{"formula": "Li3Ni4Cu", "sg": "Pmna", "xc": "r2SCAN meta-GGA", "magnetic moment per atom [μB/atom]": 0.16}
{"formula": "C6H8N10", "sg": "P21/c", "xc": "r2SCAN+D4", "magnetic moment per atom [μB/atom]": 0.00}
{"formula": "Ag2Mo3Te3O16", "sg": "C2", "xc": "r2SCAN meta-GGA", "magnetic moment per atom [μB/atom]": 0.00}
{"formula": "SrCa3Ru4O12", "sg": "Pm", "xc": "r2SCAN meta-GGA", "magnetic moment per atom [μB/atom]": 0.40}